1. bilayer of α-In2Se3-type In2S3 (fourfold side down) with its upper layer shifted 5/6 of the cell's long diagonal from AbBcA AcCbA stacking, sites lettered from the bottom, anions in capitals, AbBcA BaAcB is at 1/3: r2SCAN+rVV10 (remark: not checked against measurements; rough, as the gap is nearly or fully closed; a layer's own planes slip at some shifts, so it may keep its form only by symmetry) energy relative to AbBcA BaAcB stacking 54.03 meV per unit cell, vertical distance between the nearest atomic planes of adjacent layers 3.332 Å, electrostatic potential of the top vacuum region relative to the bottom one -3143.6 mV
2. amorphous In-Ga-Zn-O (In:Ga:Zn = 4:1:1), In atom (bonded to 6 O; 3.17 Å from the defect) at interstitial H (charge -1; as a hydroxyl; nearest metals Ga at 2.4 Å, In at 2.6 Å, In at 2.7 Å, In at 2.8 Å and In at 3.2 Å): r2SCAN (remark: not checked against measurements; a learned potential made the glass; metals trap two of the electrons, and in HSE06 such forms are almost never as stable as charge +1; includes a lasting rearrangement of the glass; without the cell's charged background, about 0.2 eV higher per unit of positive charge; with the core hole its sign may differ) initial-state In 1s binding energy relative to the average for indium in the defect-free film 0.42 eV, defect-induced initial-state shift in the In 1s binding energy of the same atom 0.07 eV
3. underdense amorphous InGaZnO4 of density 4.75 g/cm³, O atom (bonded to 2 In, 1 Ga and 1 Zn at 2.00 to 2.17 Å), pristine structure from quench run 5: HSE06 on r2SCAN geometries (remark: such values missed their lab check; a learned potential made the glass) C_Q(¹⁷O) 2.02 MHz
4. interstitial oxygen in amorphous indium gallium zinc oxide (In:Ga:Zn = 1:1:4), at a site where it rests at charge 0 as a peroxide ion, with O bonded to Zn at 1.94 Å, Zn at 1.94 Å, In at 2.54 Å, and O bonded to In at 2.12 Å, Zn at 2.21 Å: HISS (remark: a learned potential made the glass; not checked against measurements, and a related check on crystals missed; a single hole may be bound too weakly; one site in one model; a lower form of another sort isn't counted) defect correlation energy U_eff -0.84 eV